crystal; space group; case; theory; remark; result
Pt₂PdTe₆(112̄0) slab; P3̄1m, trigonal; 10.5 Å film; TM; -; density of states within about 0.2 eV of the Fermi level 0.495 states/eV per atom
MnNi₅(100) slab; Cmmm, orthorhombic; 7.0 Å film; vdW-DF2; -; "density of states within about 0.2 eV of the Fermi level 1.580 states/eV per atom; largest spin moment on one atom 3.711 μB"
Ca₆NiAs₂(101̄0) slab; P6̄2m, hexagonal; 20.4 Å film; LDA; -; density of states within about 0.2 eV of the Fermi level 0.550 states/eV per atom
PdCuZnAl; -; (110) surface slab, about 11 Å thick; BEEF-vdW; -; density of states within about 0.2 eV of the Fermi level 0.321 states/eV per atom
FeAs₄(001) slab; C2/m, monoclinic; 9.3 Å film; r²SCAN; -; density of states within about 0.2 eV of the Fermi level 0.495 states/eV per atom
Rh₂Pd₃; -; (0001) surface slab, about 11 Å thick ({111} on the underlying cubic axes), with Co for the outermost Rh; r²SCAN; -; "density of states within about 0.2 eV of the Fermi level 1.056 states/eV per atom; spin polarisation near the Fermi level -69.35 %; largest spin moment on one atom 2.218 μB"
Ni₈Cu(110) slab; I4/mmm, tetragonal; 20.8 Å film; PBEsol; -; "density of states within about 0.2 eV of the Fermi level 1.707 states/eV per atom; spin polarisation near the Fermi level -77.70 %; largest spin moment on one atom 0.726 μB"
HfTiSi(001) slab; P4/nmm, tetragonal; 14.5 Å film; PBEsol; -; density of states within about 0.2 eV of the Fermi level 0.722 states/eV per atom
YZr₅Zn₆(001) slab; Immm, orthorhombic; 14.1 Å film; PBEsol; -; density of states within about 0.2 eV of the Fermi level 0.909 states/eV per atom
Y₃Sc₂(112̄0) slab; R3̄m, rhombohedral; 6.8 Å film; WC; -; density of states within about 0.2 eV of the Fermi level 2.204 states/eV per atom
BaIn3Bi; I4mm; (100) surface, 7.3 Å film; PBEsol; doubtful: the cells may differ in a second way, such as a distortion that only some of them made, so their differences needn't come from the stated change; density of states within about 0.2 eV of the Fermi level 0.527 states/eV per atom
layered LiMoO₂(101̄0) slab; R3̄m, rhombohedral; 4.8 Å film; PBEsol; -; density of states within about 0.2 eV of the Fermi level 0.280 states/eV per atom
Mn₂Rh₃Ge; -; (010) surface slab, about 13 Å thick (on the ordered crystal's own axes); PBEsol; -; "density of states within about 0.2 eV of the Fermi level 0.613 states/eV per atom; spin polarisation near the Fermi level 43.45 %; largest spin moment on one atom 3.937 μB"
GdPt₂In(101̄0) slab; P6₃/mmc, hexagonal; 11.8 Å film; HISS; -; "density of states within about 0.2 eV of the Fermi level 0.403 states/eV per atom; spin polarisation near the Fermi level 5.22 %; largest spin moment on one atom 7.134 μB"
Nb6MoRu; I4/mmm; (100) surface, 9.1 Å film; PBEsol; -; density of states within about 0.2 eV of the Fermi level 0.894 states/eV per atom
CeRu₂P₂; I4/mmm, tetragonal; -; BLYP; -; density of states within about 0.2 eV of the Fermi level 1.039 states/eV per atom
ScGe; I4₁/amd, tetragonal; -; r2SCAN+SOC; -; density of states within about 0.2 eV of the Fermi level 0.675 states/eV per atom
ZrAu; P4/mmm; (101) surface, 9.8 Å film; PBEsol; -; density of states within about 0.2 eV of the Fermi level 1.168 states/eV per atom
Ta₂WMo₃N₄(110) slab; P4mm, tetragonal; 6.4 Å film; BEEF-vdW; -; density of states within about 0.2 eV of the Fermi level 0.523 states/eV per atom
Fr₂WOCl₅(100) slab; I4mm, tetragonal; 7.1 Å film; r²SCAN; -; density of states within about 0.2 eV of the Fermi level 0.562 states/eV per atom
SrNi₂P₂(100) slab; I4/mmm, tetragonal; 11.7 Å film; PBEsol; -; density of states within about 0.2 eV of the Fermi level 0.719 states/eV per atom
CaAu₂AgAl₂(112̄0) slab; P3̄m1, trigonal; 6.6 Å film; PBEsol; -; density of states within about 0.2 eV of the Fermi level 0.528 states/eV per atom
Li₂CdSb; -; (110) surface slab, about 7 Å thick; PBEsol; -; density of states within about 0.2 eV of the Fermi level 0.319 states/eV per atom
Ti5WZn2; I4/mmm; (100) surface, 4.5 Å film; HSE06; -; density of states within about 0.2 eV of the Fermi level 1.045 states/eV per atom
MgIrGe(101̄0) slab; P6̄2m, hexagonal; 5.7 Å film; PBEsol; -; density of states within about 0.2 eV of the Fermi level 0.641 states/eV per atom
Y₆In₂C(111) slab; Fm3̄m, cubic; 16.8 Å film; PBEsol; -; density of states within about 0.2 eV of the Fermi level 0.753 states/eV per atom
MnFe₄; Fmmm, orthorhombic; -; r²SCAN; -; "density of states within about 0.2 eV of the Fermi level 0.794 states/eV per atom; spin polarisation near the Fermi level -65.72 %; largest spin moment on one atom 3.541 μB"
Sr₂IrN₂(001) slab; I4/mmm, tetragonal; 6.2 Å film; HSEsol; -; density of states within about 0.2 eV of the Fermi level 0.734 states/eV per atom
Ti₂VCN₂; I4/mmm, tetragonal; -; LDA; -; density of states within about 0.2 eV of the Fermi level 0.411 states/eV per atom
HfTiAuCu(110) slab; P4mm, tetragonal; 9.3 Å film; HISS; -; density of states within about 0.2 eV of the Fermi level 0.485 states/eV per atom
TiTaMo₃; Fmm2, orthorhombic; -; N12; -; density of states within about 0.2 eV of the Fermi level 0.964 states/eV per atom
TaAuAl(001) slab; P4/nmm, tetragonal; 8.7 Å film; r2SCAN+SOC; -; density of states within about 0.2 eV of the Fermi level 0.422 states/eV per atom